Calculated properties

DFT (PBE) gives HfMoN$_2$ (space group P4/mmm) (on the lattice of TiMoN2) a mean NN distance of 2.143 angstrom and a mean distance d$_{avg}$ of the 6 nearest atoms from the Hf site of 2.147 angstrom.
DFT (r2SCAN) predicts that La$_2$Ti$_2$O$_7$ pyrochlore (+3% biaxial strain in the (110) plane, other dimensions held) has a mean NN distance of 2.094 angstrom, a shortest La–X distance (X in the first shell) of 2.296 angstrom and a longest center-to-vertex distance in the La coordination polyhedron of 2.311 angstrom.
DFT (PBEsol) gives Ni$_2$GeSi (space group Pmn2$_1$) (+3% biaxial strain in the (001) plane, other dimensions held) a mean NN distance of 2.329 angstrom, a shortest Si–X distance (X in the first shell) of 2.283 angstrom and a longest center-to-vertex distance in the Si coordination polyhedron of 2.431 angstrom.
DFT (PBE) gives In$_3$GaP$_4$ (space group R3m) (on the lattice of In3GaAs4) a mean NN distance of 2.600 angstrom and a mean distance d$_{avg}$ of the 4 nearest atoms from the P site of 2.636 angstrom.
DFT (PBE) predicts that TiO$_2$ (space group P3$_2$21) (on the lattice of SnO2) has a mean NN distance of 1.816 angstrom and a mean distance d$_{avg}$ of the 4 nearest atoms from the Ti site of 1.820 angstrom.
DFT (PBE) predicts that PbSiGe$_2$ (space group P3m1) (on the lattice of SnSiGe2) has a mean NN distance of 2.490 angstrom and a mean distance d$_{avg}$ of the 4 nearest atoms from the Pb site of 2.644 angstrom.
DFT (r2SCAN) predicts that HfMoCSi (space group R3m) (on the lattice of NbMoCSi) has a mean NN distance of 2.265 angstrom and a mean distance d$_{avg}$ of the 3 nearest atoms from the Hf site of 2.208 angstrom.
DFT (PBEsol) gives WMoO$_6$ (space group Amm2) (+2% biaxial strain in the (001) plane, other dimensions held) a mean NN distance of 1.799 angstrom, a shortest Mo–X distance (X in the first shell) of 1.739 angstrom and a longest center-to-vertex distance in the Mo coordination polyhedron of 1.917 angstrom.
DFT (PBEsol) gives ZrNbO4 (space group R-3m) (-2.25% uniaxial strain along [11-20], other dimensions held) a mean NN distance of 2.130 angstrom, a shortest Nb–X distance (X in the first shell) of 2.119 angstrom and a longest center-to-vertex distance in the Nb coordination polyhedron of 2.145 angstrom.
DFT (PBEsol) gives ScInSi$_2$O$_7$ (space group C2) (+0.75% shear strain between [010] and [001]) a mean NN distance of 1.719 angstrom, a shortest O–X distance (X in the first shell) of 1.621 angstrom and a longest center-to-vertex distance in the O coordination polyhedron of 1.648 angstrom.
DFT-LDA gives SnSi$_3$ (space group P$\bar{4}$m2) (on the lattice of GeSi3) a mean NN distance of 2.325 angstrom and a mean distance d$_{avg}$ of the 4 nearest atoms from the Sn site of 2.449 angstrom.
DFT (r2SCAN) gives TaNb$_3$O$_8$ (space group Cmmm) (+5.4% shear strain between [010] and [100]) a mean NN distance of 2.002 angstrom, a shortest Nb–X distance (X in the first shell) of 1.948 angstrom and a longest center-to-vertex distance in the Nb coordination polyhedron of 2.177 angstrom.
DFT (PBEsol) predicts that HgZnSe$_2$ (space group P3m1) (+2% uniaxial strain along [0001], other dimensions held) has a mean NN distance of 2.523 angstrom, a shortest Se–X distance (X in the first shell) of 2.467 angstrom and a longest center-to-vertex distance in the Se coordination polyhedron of 2.653 angstrom.
DFT (PBE) predicts that Rh$_3$AgB$_4$ (space group Pmm2) (+1.5% uniaxial strain along [001], other dimensions held) has a mean NN distance of 2.080 angstrom, a shortest Ag–X distance (X in the first shell) of 2.376 angstrom and a longest center-to-vertex distance in the Ag coordination polyhedron of 2.418 angstrom.
DFT (PBE) predicts that LaBiFe$_2$O$_6$ (space group R3) (-4.5% biaxial strain in the (11-20) plane, other dimensions held) has a mean NN distance of 2.006 angstrom, a shortest O–X distance (X in the first shell) of 1.903 angstrom and a longest center-to-vertex distance in the O coordination polyhedron of 2.058 angstrom.
rev-vdW-DF2 gives Mo2TiSe6 (space group P-3m1) (on the lattice of Hf2TiSe6) a mean NN distance of 2.608 angstrom and a mean distance d$_{avg}$ of the 6 nearest atoms from the Mo site of 2.614 angstrom.
DFT (PBEsol) predicts that Cd7S5Se2 (space group R3m) (+2% uniaxial strain along [1-100], other dimensions held) has a mean NN distance of 2.559 angstrom, a shortest S–X distance (X in the first shell) of 2.535 angstrom and a longest center-to-vertex distance in the S coordination polyhedron of 2.564 angstrom.
PBE+D3(BJ) gives GaVTe$_4$ (space group P2/m) (-1.5% uniaxial strain along [001], other dimensions held) a mean NN distance of 2.706 angstrom, a shortest V–X distance (X in the first shell) of 2.670 angstrom and a longest center-to-vertex distance in the V coordination polyhedron of 2.705 angstrom.
DFT (PBEsol) predicts that TiTa$_3$Co$_8$ (space group P$\bar{4}$m2) (-3% biaxial strain in the (001) plane, other dimensions held) has a mean NN distance of 2.395 angstrom, a shortest Ti–X distance (X in the first shell) of 2.664 angstrom and a longest center-to-vertex distance in the Ti coordination polyhedron of 2.782 angstrom.
DFT (PBEsol) gives Mg$_2$Pb$_3$S$_4$Se (space group Imm2) (+2.25% shear strain between [001] and [100]) a mean NN distance of 2.707 angstrom, a shortest S–X distance (X in the first shell) of 2.548 angstrom and a longest center-to-vertex distance in the S coordination polyhedron of 3.019 angstrom.
DFT (r2SCAN) gives a two-dimensional crystal of CrMoO$_6$ (-1% biaxial strain in its plane) a mean NN distance of 1.700 angstrom, a thickness t measured between outermost atomic centres of 6.146 angstrom, a shortest Cr–X distance (X in the first shell) of 1.578 angstrom and a longest center-to-vertex distance in the Cr coordination polyhedron of 1.602 angstrom.
DFT (r2SCAN) gives K$_2$ZrWO$_6$ (space group P4/mmm) (+3% shear strain between [110] and [001]) a mean NN distance of 2.126 angstrom, a shortest O–X distance (X in the first shell) of 1.862 angstrom and a longest center-to-vertex distance in the O coordination polyhedron of 2.017 angstrom.
DFT (PBE) gives a two-dimensional crystal of Al$_2$SeS a mean NN distance of 2.399 angstrom, a thickness t measured between outermost atomic centres of 4.823 angstrom, a lattice constant a of 3.677 angstrom and a mean distance d$_{avg}$ of the 4 nearest atoms from the Al site of 2.448 angstrom.
DFT (PBEsol) predicts that perovskite LaLuO$_3$ (+1.6% biaxial strain in the (010) plane, other dimensions held) has a mean NN distance of 2.252 angstrom, a shortest La–X distance (X in the first shell) of 2.372 angstrom and a longest center-to-vertex distance in the La coordination polyhedron of 3.028 angstrom.
PBE+D3(BJ) gives HfTeSe (space group P$\bar{3}$m1) (+2.25% shear strain between [1-100] and [11-20]) a mean NN distance of 2.760 angstrom, a shortest Se–X distance (X in the first shell) of 2.669 angstrom and a longest center-to-vertex distance in the Se coordination polyhedron of 2.695 angstrom.
DFT (PBEsol) gives GeZr$_2$TiO$_8$ (space group C222) (on the lattice of HfZr2TiO8) a mean NN distance of 1.985 angstrom and a mean distance d$_{avg}$ of the 6 nearest atoms from the Ge site of 1.972 angstrom.
DFT (PBE) predicts that LuAgF$_4$ (space group R$\bar{3}$m) (remark: doubtful) has a mean NN distance of 2.275 angstrom, a lattice constant a of 3.934 angstrom, a lattice parameter c of 20.12 angstrom and a mean distance d$_{avg}$ of the 8 nearest atoms from the Lu site of 2.275 angstrom.
DFT (PBEsol) predicts that In$_2$Al$_3$As$_5$ (space group I$\bar{4}$m2) (+0.75% shear strain between [100] and [001]) has a mean NN distance of 2.498 angstrom, a shortest Al–X distance (X in the first shell) of 2.467 angstrom and a longest center-to-vertex distance in the Al coordination polyhedron of 2.487 angstrom.
DFT (PBEsol) gives a two-dimensional crystal of BiInSe$_2$Te a mean NN distance of 2.832 angstrom, a thickness t measured between outermost atomic centres of 6.949 angstrom, a lattice constant a of 4.117 angstrom and a mean distance d$_{avg}$ of the 6 nearest atoms from the In site of 2.893 angstrom.
DFT (PBEsol) predicts that a sheet of WS2 has a mean NN distance of 2.399 angstrom, a thickness t measured between outermost atomic centres of 3.135 angstrom, a lattice constant a of 3.146 angstrom and a mean distance d$_{avg}$ of the 6 nearest atoms from the W site of 2.399 angstrom.
DFT (PBEsol) predicts that Sn2PbSi (space group Pmm2) (on the lattice of Sn2GeSi) has a mean NN distance of 2.569 angstrom and a mean distance d$_{avg}$ of the 4 nearest atoms from the Pb site of 2.640 angstrom.
DFT (PBE) predicts that Ru$_3$Rh (space group P$\bar{6}$m2) (-1.5% biaxial strain in the (0001) plane, other dimensions held) has a mean NN distance of 2.634 angstrom, a shortest Rh–X distance (X in the first shell) of 2.682 angstrom and a longest center-to-vertex distance in the Rh coordination polyhedron of 2.692 angstrom.